{"formula": "KAgCdSe2", "sg": "Cmme", "xc": "r2SCAN+rVV10 shifted to the HSE06 gap", "static index of refraction (electronic only)": 2.37, "electronic contribution to the dielectric constant": 5.63, "n(589 nm)": 2.55, "optical birefringence (λ → ∞)": 0.134, "optical birefringence at 589 nm": 0.213, "E_onset (direct absorption, α = 1/μm) [eV]": 2.85}